DFT results

PBEsol predicts that polar orthorhombic (Pca21) HfO₂ with Sr on 6.25% of the cation sites and Nb on 12.5% of the cation sites (fully relaxed (zero stress), one Hf₂₆Nb₄Sr₂O₆₄ SQS realization, single ferroelectric domain, Voigt axes 1 ∥ long lattice vector and 3 ∥ P counted from fluorite) (remark: not checked against measurements) has a stiffness tensor element c11 of 321 GPa, a stiffness tensor element c22 of 362 GPa, a stiffness tensor element c33 of 373 GPa, a stiffness tensor element c23 of 127 GPa, a stiffness tensor element c13 of 106 GPa and a stiffness tensor element c12 of 127 GPa.

PBEsol gives polar orthorhombic (Pca21) HfO2 with Mg on 3.12% of the cation sites and Nb on 6.25% of the cation sites (stress-free, one quasi-random Hf29Nb2MgO64 cell, single domain, axis 1 the long one and 3 along the polarization as counted from fluorite) (remark: not checked against measurements) a stiffness tensor element c11 of 375 GPa, a stiffness tensor element c22 of 389 GPa, a stiffness tensor element c33 of 381 GPa, a stiffness tensor element c23 of 126 GPa, a stiffness tensor element c13 of 111 GPa and a stiffness tensor element c12 of 145 GPa.

r2SCAN+rVV10 predicts that polar orthorhombic (Pca21) HfO2 with Y on 12.5% of the cation sites and compensating vacancies on 3.12% of the O sites ((111) film at -2% biaxial strain, one quasi-random Hf28Y4O62 cell, single domain, axis 1 the long one and 3 along the polarization as counted from fluorite) (remark: not checked against measurements) has a stiffness tensor element c11 of 396 GPa, a stiffness tensor element c22 of 409 GPa, a stiffness tensor element c33 of 410 GPa, a stiffness tensor element c23 of 147 GPa, a stiffness tensor element c13 of 142 GPa and a stiffness tensor element c12 of 169 GPa.

PBEsol predicts that polar orthorhombic (Pca21) HfO2 with La on 9.38% of the cation sites and V on 9.38% of the cation sites (stress-free, one quasi-random Hf26La3V3O64 cell, single domain, axis 1 the long one and 3 along the polarization as counted from fluorite) (remark: not checked against measurements; the polar phase is strongly distorted) has a stiffness tensor element c11 of 161 GPa, a stiffness tensor element c22 of 294 GPa, a stiffness tensor element c33 of 318 GPa, a stiffness tensor element c23 of 107 GPa, a stiffness tensor element c13 of 52 GPa and a stiffness tensor element c12 of 61 GPa.

PBEsol gives beryllium- and titanium-codoped wurtzite AlN, with 4.17% and 4.17% of cation sites occupied, respectively (stress-free, Al₄₄Be₂Ti₂N₄₈ SQS supercell, one configuration, monodomain) (remark: not checked against measurements) a stiffness tensor element c11 of 366 GPa, a stiffness tensor element c12 of 137 GPa, a stiffness tensor element c13 of 111 GPa, a stiffness tensor element c33 of 333 GPa and a stiffness tensor element c44 of 108 GPa.

r2SCAN predicts that polar orthorhombic (Pca21) Hf0.75Zr0.25O2 with Ba on 6.25% of the cation sites and compensating vacancies on 3.12% of the O sites (stress-free, one quasi-random Hf23Zr7Ba2O62 cell, single domain, axis 1 the long one and 3 along the polarization as counted from fluorite) (remark: not checked against measurements) has a stiffness tensor element c11 of 336 GPa, a stiffness tensor element c22 of 333 GPa, a stiffness tensor element c33 of 345 GPa, a stiffness tensor element c23 of 108 GPa, a stiffness tensor element c13 of 97 GPa and a stiffness tensor element c12 of 120 GPa.

r2SCAN+rVV10 gives polar orthorhombic (Pca21) Hf0.5Zr0.5O2 with Ge on 3.12% of the cation sites and Ce on 3.12% of the cation sites (stress-free, one quasi-random Hf15Zr15GeCeO64 cell, single domain, axis 1 the long one and 3 along the polarization as counted from fluorite) (remark: not checked against measurements) a stiffness tensor element c11 of 360 GPa, a stiffness tensor element c22 of 392 GPa, a stiffness tensor element c33 of 385 GPa, a stiffness tensor element c23 of 132 GPa, a stiffness tensor element c13 of 109 GPa and a stiffness tensor element c12 of 141 GPa.

HSE06 predicts that wurtzite ZnO:Zr with 4.17% cation-site substitution and 4.17% of cation sites vacant for charge compensation (stress-free, Zn₄₄Zr₂O₄₈ SQS supercell, one configuration, monodomain) (remark: not checked against measurements) has a stiffness tensor element c11 of 187 GPa, a stiffness tensor element c12 of 105 GPa, a stiffness tensor element c13 of 90 GPa, a stiffness tensor element c33 of 153 GPa and a stiffness tensor element c44 of 39 GPa.

r2SCAN+rVV10 predicts that polar orthorhombic (Pca21) Hf0.75Zr0.25O2 with Gd on 12.5% of the cation sites and compensating vacancies on 3.12% of the O sites (stress-free, one quasi-random Hf21Zr7Gd4O62 cell, single domain, axis 1 the long one and 3 along the polarization as counted from fluorite) (remark: not checked against measurements) has a stiffness tensor element c11 of 340 GPa, a stiffness tensor element c22 of 377 GPa, a stiffness tensor element c33 of 380 GPa, a stiffness tensor element c23 of 132 GPa, a stiffness tensor element c13 of 118 GPa and a stiffness tensor element c12 of 148 GPa.

LDA gives polar orthorhombic (Pca21) Hf₀.₅Zr₀.₅O₂ with Zn on 6.25% of the cation sites and W on 6.25% of the cation sites (fully relaxed (zero stress), one Hf₁₄Zr₁₄Zn₂W₂O₆₄ SQS realization, single ferroelectric domain, Voigt axes 1 ∥ long lattice vector and 3 ∥ P counted from fluorite) (remark: not checked against measurements) a stiffness tensor element c11 of 377 GPa, a stiffness tensor element c22 of 381 GPa, a stiffness tensor element c33 of 370 GPa, a stiffness tensor element c23 of 133 GPa, a stiffness tensor element c13 of 120 GPa and a stiffness tensor element c12 of 154 GPa.

r2SCAN+rVV10 gives polar orthorhombic (Pca21) HfO2 with La on 12.5% of the cation sites and compensating vacancies on 3.12% of the O sites, with the dopants filling adjacent cation planes in turn, normal to the polar phase's b axis (stress-free, Hf28La4O62 cell, single domain, axis 1 the long one and 3 along the polarization as counted from fluorite) (remark: not checked against measurements) a stiffness tensor element c11 of 340 GPa, a stiffness tensor element c22 of 353 GPa, a stiffness tensor element c33 of 360 GPa, a stiffness tensor element c23 of 123 GPa, a stiffness tensor element c13 of 112 GPa and a stiffness tensor element c12 of 136 GPa.

PBEsol predicts that polar orthorhombic (Pca21) ZrO2 with Pr on 12.5% of the cation sites and compensating vacancies on 3.12% of the O sites (stress-free, one quasi-random Zr28Pr4O62 cell, single domain, axis 1 the long one and 3 along the polarization as counted from fluorite) (remark: not checked against measurements; the polar phase is strongly distorted) has a stiffness tensor element c11 of 297 GPa, a stiffness tensor element c22 of 374 GPa, a stiffness tensor element c33 of 359 GPa, a stiffness tensor element c23 of 133 GPa, a stiffness tensor element c13 of 95 GPa and a stiffness tensor element c12 of 120 GPa.

r2SCAN gives wurtzite ZnO with 8.33% Na on the cation sublattice compensated by V_O on 4.17% of O sites (stress-free, Zn₄₄Na₄O₄₆ SQS supercell, one configuration, monodomain) (remark: not checked against measurements) a stiffness tensor element c11 of 165 GPa, a stiffness tensor element c12 of 100 GPa, a stiffness tensor element c13 of 88 GPa, a stiffness tensor element c33 of 175 GPa and a stiffness tensor element c44 of 31 GPa.

HSE06 predicts that wurtzite ZnO:Y with 12.5% cation-site substitution and 6.25% of cation sites vacant for charge compensation (stress-free, Zn₃₉Y₆O₄₈ SQS supercell, one configuration, monodomain) (remark: not checked against measurements) has a stiffness tensor element c11 of 164 GPa, a stiffness tensor element c12 of 92 GPa, a stiffness tensor element c13 of 80 GPa, a stiffness tensor element c33 of 179 GPa and a stiffness tensor element c44 of 36 GPa.

r2SCAN gives polar orthorhombic (Pca21) HfO2 with La on 12.5% of the cation sites and Mo on 6.25% of the cation sites (stress-free, one quasi-random Hf26La4Mo2O64 cell, single domain, axis 1 the long one and 3 along the polarization as counted from fluorite) (remark: not checked against measurements) a stiffness tensor element c11 of 226 GPa, a stiffness tensor element c22 of 334 GPa, a stiffness tensor element c33 of 334 GPa, a stiffness tensor element c23 of 120 GPa, a stiffness tensor element c13 of 70 GPa and a stiffness tensor element c12 of 100 GPa.

r2SCAN+rVV10 gives w-ZnO:Ca with Ca at 25% of cation sites ((0001) film, +2% biaxial strain, one Zn₃₆Ca₁₂O₄₈ SQS, single-domain) (remark: not checked against measurements) a stiffness tensor element c11 of 171 GPa, a stiffness tensor element c12 of 113 GPa, a stiffness tensor element c13 of 96 GPa, a stiffness tensor element c33 of 126 GPa and a stiffness tensor element c44 of 42 GPa.

PBEsol gives Gd-substituted polar orthorhombic Hf₀.₇₅Zr₀.₂₅O₂ with Gd on 6.25% of cation sites and 1.56% of the O sites vacant to compensate it (fully relaxed (zero stress), one Hf₂₃Zr₇Gd₂O₆₃ SQS realization, single ferroelectric domain, Voigt axes 1 ∥ long lattice vector and 3 ∥ P counted from fluorite) (remark: not checked against measurements) a stiffness tensor element c11 of 364 GPa, a stiffness tensor element c22 of 372 GPa, a stiffness tensor element c33 of 367 GPa, a stiffness tensor element c23 of 125 GPa, a stiffness tensor element c13 of 116 GPa and a stiffness tensor element c12 of 146 GPa.

r2SCAN+rVV10 gives Sc,H-codoped polar orthorhombic Hf₀.₅Zr₀.₅O₂ (Pca2₁) with Sc on 3.12% of cation sites and H on 1.56% of anion sites (fully relaxed (zero stress), one Zr₁₆Hf₁₅ScO₆₃H SQS realization, single ferroelectric domain, Voigt axes 1 ∥ long lattice vector and 3 ∥ P counted from fluorite) (remark: not checked against measurements) a stiffness tensor element c11 of 390 GPa, a stiffness tensor element c22 of 398 GPa, a stiffness tensor element c33 of 389 GPa, a stiffness tensor element c23 of 130 GPa, a stiffness tensor element c13 of 115 GPa and a stiffness tensor element c12 of 151 GPa.

PBEsol predicts that polar orthorhombic (Pca21) Hf0.5Zr0.5O2 with Mg on 6.25% of the cation sites and compensating vacancies on 3.12% of the O sites ((111) film at -2% biaxial strain, one quasi-random Hf15Zr15Mg2O62 cell, single domain, axis 1 the long one and 3 along the polarization as counted from fluorite) (remark: not checked against measurements) has a stiffness tensor element c11 of 374 GPa, a stiffness tensor element c22 of 387 GPa, a stiffness tensor element c33 of 389 GPa, a stiffness tensor element c23 of 139 GPa, a stiffness tensor element c13 of 127 GPa and a stiffness tensor element c12 of 159 GPa.

LDA gives AlN:As (wurtzite, 2.08% of anion sites substituted) (relaxed lattice, Al₄₈N₄₇As simulation cell, single ferroelectric domain) (remark: not checked against measurements) a stiffness tensor element c11 of 383 GPa, a stiffness tensor element c12 of 141 GPa, a stiffness tensor element c13 of 110 GPa, a stiffness tensor element c33 of 359 GPa and a stiffness tensor element c44 of 111 GPa.

PBEsol gives polar orthorhombic (Pca21) HfO₂ with La on 6.25% of the cation sites and W on 3.12% of the cation sites (fully relaxed (zero stress), one Hf₂₉La₂WO₆₄ SQS realization, single ferroelectric domain, Voigt axes 1 ∥ long lattice vector and 3 ∥ P counted from fluorite) (remark: not checked against measurements) a stiffness tensor element c11 of 340 GPa, a stiffness tensor element c22 of 375 GPa, a stiffness tensor element c33 of 363 GPa, a stiffness tensor element c23 of 129 GPa, a stiffness tensor element c13 of 109 GPa and a stiffness tensor element c12 of 138 GPa.

r2SCAN+rVV10 predicts that polar orthorhombic (Pca21) HfO₂ with Ba on 6.25% of the cation sites and Nb on 12.5% of the cation sites (fully relaxed (zero stress), one Hf₂₆Nb₄Ba₂O₆₄ SQS realization, single ferroelectric domain, Voigt axes 1 ∥ long lattice vector and 3 ∥ P counted from fluorite) (remark: not checked against measurements) has a stiffness tensor element c11 of 330 GPa, a stiffness tensor element c22 of 351 GPa, a stiffness tensor element c33 of 345 GPa, a stiffness tensor element c23 of 121 GPa, a stiffness tensor element c13 of 99 GPa and a stiffness tensor element c12 of 128 GPa.

HSE06 gives polar orthorhombic Hf₀.₇₅Zr₀.₂₅O₂ (space group 29) with a cation-site Ge fraction of 6.25% (fully relaxed (zero stress), one Hf₂₃Zr₇Ge₂O₆₄ SQS realization, single ferroelectric domain, Voigt axes 1 ∥ long lattice vector and 3 ∥ P counted from fluorite) (remark: not checked against measurements) a stiffness tensor element c11 of 256 GPa, a stiffness tensor element c22 of 392 GPa, a stiffness tensor element c33 of 389 GPa, a stiffness tensor element c23 of 130 GPa, a stiffness tensor element c13 of 63 GPa and a stiffness tensor element c12 of 103 GPa.

LDA predicts that Ta,N-codoped polar orthorhombic Hf₀.₅Zr₀.₅O₂ (Pca2₁) with Ta on 12.5% of cation sites and N on 6.25% of anion sites (fully relaxed (zero stress), one Hf₁₄Zr₁₄Ta₄O₆₀N₄ SQS realization, single ferroelectric domain, Voigt axes 1 ∥ long lattice vector and 3 ∥ P counted from fluorite) (remark: not checked against measurements) has a stiffness tensor element c11 of 426 GPa, a stiffness tensor element c22 of 418 GPa, a stiffness tensor element c33 of 410 GPa, a stiffness tensor element c23 of 145 GPa, a stiffness tensor element c13 of 136 GPa and a stiffness tensor element c12 of 170 GPa.